## Na adatom on Rh(110)
r²SCAN+rVV10 results
remark: this method missed its lab check on barriers; the slab's magnetism may be an artefact
hopping diffusion barrier in the easiest direction: 0.087 eV
hopping diffusion barrier in the second easiest direction: 0.424 eV

## aqueous reaction with reactants SiF3(PH2) and H2O and products SiF3(OH) and PH3, undissociated molecules at 1 mol/L in pure water, no explicit solvent
LC-ωPBE-D3(BJ)/SMD//B3LYP-D4 results
remark: checked against only a few measurements
Gibbs energy of reaction at 25 °C: -83.1 kJ/mol

## bare Si(100), with buckled dimers (p(2×2)), band of the umbrella of CH3 bonded to C (mixed with the wag of CH2 bonded to C and N; 5 modes per cell) at the reacting site after the step Hf(NEtMe)4 → Hf(NEtMe)3* + NEtMe*, 1.2 nm² cell
r²SCAN+rVV10 results
remark: not checked against measurements; the product may have lower forms
infrared intensity (per cell, field normal to the surface): 14 km/mol

## Ge-N bond breaking by aqueous HF etchant on surface-oxidized Ge nitride (surface cluster model GeF3-NH2), 3 further explicit waters, etchant at 1 mol/L, associative path
ωB97M-V/C-PCM//B3LYP-D4 results
remark: this method missed its lab check
Gibbs energy of the reactant complex relative to the separated reactants (25 °C): 35.2 kJ/mol
Gibbs energy of the first intermediate relative to the separated reactants (adduct, 25 °C): -14.4 kJ/mol
Gibbs energy of the second transition state relative to the separated reactants (2 H transfers, 25 °C): -11.9 kJ/mol
Gibbs energy of the second intermediate relative to the separated reactants (adduct, 25 °C): -48.9 kJ/mol
Gibbs energy of the third transition state relative to the separated reactants (Ge-O forms, 25 °C): -39.7 kJ/mol
Gibbs energy of the third intermediate relative to the separated reactants (adduct, 25 °C): -102.0 kJ/mol

## amorphous In-Ga-O with In:Ga = 2:1, O atom (bonded to 3 In and 1 Ga; to 2 In and 1 Ga without the defect; 3.69 Å from the defect) at interstitial H (charge +1; as a hydroxyl; nearest metals In at 2.3 Å, Ga at 2.4 Å, Ga at 2.7 Å, In at 3.0 Å and In at 3.2 Å)
r2SCAN results
remark: not checked against measurements; a learned potential made the glass; without the cell's charged background, about 0.2 eV higher per unit of positive charge; with the core hole its sign may differ
initial-state O 1s binding-energy shift (relative to its element's mean in the defect-free film): 0.40 eV
initial-state O 1s binding-energy shift (relative to the same atom without the defect): 0.47 eV

## zinc blende AlN with Sr on 12.5% of the cation sites and Ti on 12.5% of the cation sites, stress-free, one quasi-random Al36Sr6Ti6N48 cell
HSE06 on r²SCAN+rVV10 geometries results
remark: this method missed its lab check
theoretical band gap (counting any defect levels): 2.5 eV

## adsorbate-free InP(110), etch step CF3I(g) → CF3 (on 1 In) + I (on 1 P) (CF3I breaking its C-I bond), 1.47 nm² cell
r²SCAN+rVV10 results
zero-point correction to the activation barrier (from the adsorbed state): -0.04 eV
zero-point correction to the transition-state energy (relative to the separated reactants): -0.03 eV
zero-point correction to the adsorption energy before reaction: 0.01 eV
zero-point correction to the reaction energy (from the separated reactants to the product): -0.01 eV

## quartz (silica) (space group P3_221), defect pair of a carbon dopant on an oxygen site and an arsenic dopant on a silicon site (C_O–As_Si), net spin 1 μB at charge +2 and 0 μB at charge +1
r2SCAN results
remark: it has rearranged away from the named sites; the same atoms are lower as another defect; such values missed their lab check
emission width at 0 K (electron capture at charge +2): 0.66 eV

## tetragonal NbP (niobium phosphide) (space group I4_1md), free-standing 0.67 nm thick (100) film, 4 atomic layers, with 2.6 O atoms/nm² adsorbed in an ordered layer on the top face
RPBE on rescaled r²SCAN geometries results
remark: functionals differ widely on its moments
density of states at the Fermi level (per atom of the conductor): 0.510 states/(eV atom)

## amorphous In2O3, O atom (bonded to 4 In; 3.86 Å from the defect) at interstitial H (charge +1; as a hydroxyl; nearest metals In at 2.4 Å, In at 2.4 Å, In at 2.5 Å, In at 2.7 Å and In at 3.5 Å)
r2SCAN results
remark: not checked against measurements; a learned potential made the glass; the structure isn't a minimum in HSE06; without the cell's charged background, about 0.2 eV higher per unit of positive charge; with the core hole its sign may differ
initial-state O 1s binding-energy shift (relative to its element's mean in the defect-free film): 0.12 eV
initial-state O 1s binding-energy shift (relative to the same atom without the defect): 0.26 eV

## the gas-phase dissociative ionization e⁻ + MgH(NEt2) → Mg(NEt2)⁺ (rearranged) + H + 2 e⁻
r²SCAN-D4//ωB97X-D3(BJ) results
remark: not checked against measurements
thermochemical threshold energy at 0 K: 9.49 eV

## the reaction Ru(EtCp)(dmpd)* + O* → Ru(EtCp)* + CH3C(CH2)CHC(CH3)CH2O* on Ru(10-11), dmpd: 2,4-dimethylpentadienyl
harmonic transition-state theory on optB88-vdW//rev-vdW-DF2 results
remark: the same calculation in rev-vdW-DF2 missed its lab check on barriers; only an estimate, as no saddle converged
log10 of the forward rate constant in s⁻¹ (200 °C, per site at unit coverages): 7.5
log10 of the forward rate constant in s⁻¹ (300 °C, per site at unit coverages): 8.5
log10 of the forward rate constant in s⁻¹ (400 °C, per site at unit coverages): 9.2
log10 of the backward rate constant in s⁻¹ (300 °C, per site at unit coverages): -10.3

## surface reaction SiClI(ads) → SiCl(ads) + I(ads) on ScSi(010) with mixed Sc/Si termination (c < a < b)
rev-vdW-DF2 results
Si-I distance in the transition state (breaking bond): 3.23 Å
magnitude of the transition state's imaginary frequency (rigid slab): 57 cm-1
net Bader charge on the adsorbate in the transition state: -1.33 e
zero-point correction to the forward barrier: -0.01 eV

## amorphous In-Ga-Zn oxide (In:Ga:Zn = 3:1:1), O atom (bonded to 3 In at 2.04 to 2.10 Å), defect-free, quenched sample 6
r2SCAN results
remark: such values missed their lab check; a learned potential made the glass
quadrupole coupling C_Q of ¹⁷O: 5.47 MHz
field-gradient asymmetry η: 0.21

## uncoated RuAl(110) substrate, ordered monolayer of the carboxylic acid C12H24O2 (R-COOH → RCOO* + ½ H2, R = undecyl), 3.99 molecules per nm², 1 per cell
rev-vdW-DF2 results
remark: r2SCAN+rVV10's magnetism here may be an artefact
number of gauche bonds in the tails: 0 per cell
mean number of bonds to the surface: 2 per molecule
mean bond length from the molecule's O to the surface's Ru: 2.12 Å

## reaction Hf(CH3O)(MeCp)(CH3)* → Hf(CH3O)(MeCp)* + CH3* on Si-terminated HfSi(210) (axes b < c < a)
harmonic transition-state theory on r²SCAN+rVV10//rev-vdW-DF2 results
remark: the same calculation in rev-vdW-DF2 missed its lab check on barriers
log10 of the forward rate constant in s⁻¹ (200 °C): 2.2
log10 of the forward rate constant in s⁻¹ (300 °C): 4.1
log10 of the forward rate constant in s⁻¹ (400 °C): 5.4
log10 of the backward rate constant in s⁻¹ (300 °C, per site at unit coverages): 9.4